Calculated properties

formula  space group  case  functional  result
CuSiAsS  R3m  -  r²SCANh  calculated band gap 0.96 eV
Ba2MgO3  C2/c  (10-1) surface  r²SCAN  surface energy 0.70 J/m²
In6Hg3P7Se2  Imm2  -  r²SCAN+rVV10  density 5.90 g/cm³; energy above competing phases 69 meV/atom; cohesive energy 2.92 eV/atom; states at Fermi level 0.29 per eV per atom
KCsAs  R-3m  temperature: 300  Boltzmann equation in r²SCAN  mean lattice thermal conductivity at 300 K by the Boltzmann equation in r2SCAN 0.47 W/(m K); lattice thermal conductivity in its worst direction at 300 K by the Boltzmann equation in r2SCAN 0.42 W/(m K); ratio of the best direction's lattice thermal conductivity to the worst's at 300 K by the Boltzmann equation in r2SCAN 1.16; mean width of the phonons, as a share of their frequency, at 300 K by the Boltzmann equation in r2SCAN 6.72 %; share of the lattice thermal conductivity that is tunnelling between modes at 300 K by the Boltzmann equation in r2SCAN 27.14 %